DFT results

r2SCAN predicts that a neutral Sn vacancy defect in PbRb₄SnZn₂ [Amm2] (32 atoms/cell) (remark: doubtful: the moment doesn't fit the electron count, so bands are partly filled on this k-mesh) has a net spin magnetization integrated over the cell of 1.251 Bohr magnetons and a max. atomic spin moment ms of 0.047 Bohr magnetons.
PBEsol gives a neutral Sr vacancy defect (20-fold site) in Pd₂SrZn [C2/m] (pure-element reservoirs, 36-atom supercell) a formation energy of 2.13 eV.
GW (G0W0@r2SCAN) predicts that a (11-20)-oriented surface of AlBN₂ [R3m] (5.7 Å thin film) has a calculated direct gap Eg,dir of 4.989 eV.
r2SCAN+rVV10 gives Ti12Al6C5N [P-31m] a calculated bandgap energy of 0.00 eV.
r2SCAN predicts that the (0001) surface of NiSe [P63/m] (7.5 Å film) has a specific surface energy of 0.39 J m⁻².
HSE06 predicts that a Bi-on-W substitution (site 1 of 3) in Se₂W [P-6m2] (1 in every 12 substituted) has a calculated highest occupied to lowest unoccupied eigenvalue gap of 0.000 eV.
r2SCAN+D3(BJ) predicts that a neutral F interstitial in S₂Se₄TiZr₂ [P3m1] (36 atoms/cell) has a maximum displacement of a host atom from its unrelaxed position of 0.385 Å.
r2SCAN predicts that LaAg2Al3 [P6/mmm] has a mean density of states in a window of roughly ±0.4 eV centred on EF of 0.299 states/eV per atom.
HSE06+D3 gives BrHIY [P6₃mc] a volume per atom of 24.8 Å3/atom.
HSE06 gives a slab cut parallel to the (100) plane of Ga₂La₂Mg (~8 Å thick, indexed on the ordered crystal's axes) a calculated bandgap energy of 0.00 eV.
r2SCAN+SOC gives La₁₀O₃Sn₄ [I4/mmm] a mean density of states in a window of roughly ±0.4 eV centred on EF of 0.843 states/eV per atom.
PBEsol gives Mg₃Ni₄P₄ [C2/m] a mean density of states in a window of roughly ±0.4 eV centred on EF of 0.418 states/eV per atom.
HSE06 gives a neutral Si-on-Ti antisite defect in SiTiZr [P31m] (27 atoms/cell) a mean density of states in a window of roughly ±0.4 eV centred on EF of 0.409 states/eV per atom.
r2SCAN-L predicts that a neutral Ti vacancy (site 2 of 3) in HfNbTi3C5 [I4mm] (50-atom cell) has a mean density of states in a window of roughly ±0.4 eV centred on EF of 0.245 states/eV per atom.
v2-sregTM predicts that a (101)-oriented surface of Al₂Co₃Mo [P4/mmm] (5.2 Å thin film) has a workfunction of 4.18 eV.
PET-OMat-S (machine-learned potential) gives a (100)-oriented surface of FeSiTa [Pnma] (12.2 Å thin film) a specific surface energy of 2.99 J m⁻².